{"formula": "CF2GeLa2N4", "sg": "C2/m", "xc": "SCAN", "remark": "doubtful: it includes the strain energy of another functional's geometry", "formation energy per atom [eV/atom]": -1.61}